{"compound": "orthorhombic silver vanadium oxide (Ag4V2O7)", "space_group": "Pbca", "method": "r2SCAN+D4", "lattice constant a [angstrom]": 10.804, "b [angstrom]": 13.821, "lattice constant c [angstrom]": 18.573}
{"compound": "tetragonal potassium sodium tin selenide (K3NaSn3Se8)", "space_group": "P4/nbm", "system": "structure from r2SCAN with the rVV10 vdW correction", "method": "HSE06 with spin-orbit coupling", "calculated band gap [eV]": 2.3, "experiment": "K3NaSn3Se8 (tetragonal): band gap = 2.2 eV"}